Simulation summary

r2SCAN on r2SCAN+rVV10 geometries run on clean Rh(111) surface, surface Rh atom (bonded to 9 Rh, and to C and Al of the adsorbate; 0.2 Å above the adsorbate-free surface's top heavy atom) beside reacted AlHMe2 (split into C2H6Al (on Rh) and H (on Rh)), surface coverage 1.01 nm⁻² (remark: other products may be lower) finished: initial-state Bader charge of Rh (no core hole) = -0.17 e, q_Bader(Rh) with the core hole (hole charge included) = -0.24 e